DFT results

According to DD-r²SCANH, GdCuO2 (P63/mmc) (-3% biaxial strain in the (0001) plane) has a magnetization M of 1.8 Bohr magnetons per atom.

According to r²SCAN+D3(BJ), BeMgCd2Te4 (P-42m) has a formation enthalpy of -0.6 eV atom⁻¹.

At the TM level, Ta2W2Mo (I4mm) shows a mean density of states in a window of roughly ±0.2 eV centred on EF of 0.510 states/eV per atom.

At the DFT (r2SCAN) level, RuPtP (F-43m) shows a ρ of 12.57 g/cm³, a mean nearest-neighbor separation of 2.412 Å, an a-axis lattice constant of 5.570 Å and an average Pt-site bond length (4 nearest neighbors) of 2.412 Å.